DFT results

| compound | case | theory | remark | removal energy (at the easiest site found, with any ligands taken from the surface) [eV] |
|---|---|---|---|---|
| initially unpassivated, dimerized silicon (100) in the buckled p(2×2) structure, after adsorbing 10.2 chlorine atoms per nm² | removal of one surface atom as SiCl4(g), 1.18 nm² cell | r²SCAN+rVV10 | not checked against measurements; a rebuilt layer, which a real surface needn't reach; an upper bound | 1.07 |
| initially unpassivated RuAl(110) with hydrogen adsorbed to an areal density of 23.9 atoms/nm² | removal of one surface atom as AlH3(g), 1.00 nm² cell | r²SCAN+rVV10 | not checked against measurements; an upper bound; its electronic state is in doubt; r2SCAN+rVV10's magnetism here may be an artefact | 6.01 |
| restructured pre-fluorinated rutile TiO2(110) carrying terminal and bridge-bonded F, following adsorption of 0.9 HF molecules per nm² | removal of one surface atom as TiF4(g), 1.15 nm² cell | r²SCAN+rVV10 | not checked against measurements; an upper bound; sensitive to the slab's thickness | 2.97 |
| Cl-covered Al(100) at a coverage of 18.9 Cl atoms/nm², starting from the clean surface | removal of one surface atom as AlCl2(g), 1.27 nm² cell | rev-vdW-DF2//r²SCAN+rVV10 | not checked against measurements; a rebuilt layer, which a real surface needn't reach; an upper bound | 1.36 |
| pristine monoclinic HfO2(-111) slab after adding 6.9 HF per nm² as adsorbate | removal of one surface atom as HfF4(g), 1.31 nm² cell | RPBE//r²SCAN+rVV10 | not checked against measurements; a rebuilt layer, which a real surface needn't reach; an upper bound | 3.42 |
| rearranged fluorinated wurtzite ZnO(10-10) with surface F, after 4.5 O/nm² are each replaced by 2 F | removal of one surface atom as ZnF2(g), 1.34 nm² cell | RPBE//r²SCAN+rVV10 | not checked against measurements; a rebuilt layer, which a real surface needn't reach; an upper bound | 1.36 |
| initially unpassivated NiAl(110) with bromine adsorbed to an areal density of 8.7 atoms/nm² | removal of one surface atom as AlBr3(g), 0.92 nm² cell | rev-vdW-DF2//r²SCAN+rVV10 | not checked against measurements; an upper bound | 2.17 |
| fluorinated cubic bixbyite In2O3(111), with 3.4 bridging F per nm², after replacing 2.3 O per nm² by 2 F each | removal of one surface atom as InF3(g), 1.78 nm² cell | r²SCAN+rVV10 | not checked against measurements; a rebuilt layer, which a real surface needn't reach; an upper bound | 5.81 |
| HCl-covered InP(110) (8.2 HCl/nm², initially bare) | removal of one surface atom as InCl3(g), 1.47 nm² cell | r²SCAN+rVV10 | not checked against measurements; a rebuilt layer, which a real surface needn't reach; an upper bound | 2.45 |
| hydroxyl-covered β-Ga2O3(010) (terminal OH: 5.8/nm², bridging OH: 5.8/nm²) after an uptake of 2.9 HCl/nm² | removal of one surface atom as H2O(g), 1.37 nm² cell | r²SCAN+rVV10 | not checked against measurements; an upper bound | 0.68 |
| Br-covered Mo(110) at a coverage of 14.3 Br atoms/nm², starting from the clean surface | removal of one surface atom as MoBr5(g), 0.84 nm² cell | RPBE//r²SCAN+rVV10 | not checked against measurements; a rebuilt layer, which a real surface needn't reach; an upper bound | -2.93 |
| F-doped monolayer MoS2, F substituting for S at 5.7 nm⁻² | removal of one surface atom as SF4(g), 1.40 nm² cell | HSE06//r²SCAN+rVV10 | not checked against measurements; a rebuilt layer, which a real surface needn't reach; an upper bound | 12.12 |
| OH-terminated amorphous InGaZnO4 (restructured, HCl uptake of 5.2 molecules nm⁻²) | removal of one surface atom as GaCl3(g), 1.16 nm² cell | HSE06//r²SCAN+rVV10 | not checked against measurements; a rebuilt layer, which a real surface needn't reach; an upper bound; one patch of a glass that a learned potential made | 3.60 |
| O-covered Cu(111) at a coverage of 18.2 O atoms/nm², starting from the clean surface | removal of one surface atom as Cu(g), 0.66 nm² cell | r²SCAN+rVV10 | not checked against measurements; a rebuilt layer, which a real surface needn't reach; an upper bound; r2SCAN+rVV10's magnetism here may be an artefact | 4.51 |
| F-covered W(110) at a coverage of 14.2 F atoms/nm², starting from the clean surface | removal of one surface atom as WF6(g), 0.85 nm² cell | r²SCAN+rVV10 | not checked against measurements; an upper bound | 6.75 |
| 4H-SiC(0001), with one H on each top Si atom, after replacing 6.1 H per nm² by F | removal of one surface atom as CF4(g), 0.98 nm² cell | RPBE//r²SCAN+rVV10 | not checked against measurements; an upper bound; on the hexagonally stacked one of this polytype's two terraces | 14.28 |
| α-cristobalite SiO2(101) slab with 4.9 surface F per nm² plus 2 F in place of each of 0.6 O per nm² | removal of one surface atom as SiF4(g), 1.63 nm² cell | r²SCAN+rVV10 | not checked against measurements; an upper bound | 5.17 |
| HCl-covered GaN(10-10) (4.1 HCl/nm², initially bare) | removal of one surface atom as GaCl3(g), 0.99 nm² cell | HSE06//r²SCAN+rVV10 | not checked against measurements; an upper bound | 5.89 |
| amorphous Al2O3 with 7.2 HCl nm⁻² adsorbed on the clean surface | removal of one surface atom as AlCl3(g), 1.11 nm² cell | RPBE//r²SCAN+rVV10 | not checked against measurements; a rebuilt layer, which a real surface needn't reach; an upper bound; one patch of a glass that a learned potential made | 0.94 |
| (111)-oriented bixbyite Y2O3 hydroxylated to 3.1 bridging OH per nm² and then covered with 4.1 adsorbed HF per nm² | removal of one surface atom as H2O(g), 1.94 nm² cell | rev-vdW-DF2//r²SCAN+rVV10 | not checked against measurements; an upper bound | 1.29 |
| pristine monoclinic ZrO2(-111) slab after swapping 6.8 O atoms per nm² for 2 Cl atoms each | removal of one surface atom as ZrCl4(g), 1.33 nm² cell | HSE06//r²SCAN+rVV10 | not checked against measurements; a rebuilt layer, which a real surface needn't reach; an upper bound | 0.37 |
| Cl-covered Ag(111) at a coverage of 20.8 Cl atoms/nm², starting from the clean surface | removal of one surface atom as Ag(g), 0.86 nm² cell | rev-vdW-DF2//r²SCAN+rVV10 | not checked against measurements; a rebuilt layer, which a real surface needn't reach; an upper bound | 3.06 |
| Br-covered Ir(111) at a coverage of 11.8 Br atoms/nm², starting from the clean surface | removal of one surface atom as IrBr3(g), 0.76 nm² cell | RPBE//r²SCAN+rVV10 | not checked against measurements; a rebuilt layer, which a real surface needn't reach; an upper bound | 1.40 |
| Si0.5Ge0.5(100)-(2×1) with one Cl per dimer atom, after F substitution of 6.5 Cl per nm² | removal of one surface atom as SiF3(g), 1.23 nm² cell | r²SCAN+rVV10 | not checked against measurements; a rebuilt layer, which a real surface needn't reach; an upper bound; one random arrangement of the alloy | 3.03 |
| initially unpassivated, dimerized germanium (100) in the buckled p(2×2) structure, after adsorbing 9.4 bromine atoms per nm² | removal of one surface atom as GeBr3(g), 1.28 nm² cell | RPBE//r²SCAN+rVV10 | not checked against measurements; a rebuilt layer, which a real surface needn't reach; an upper bound | 0.42 |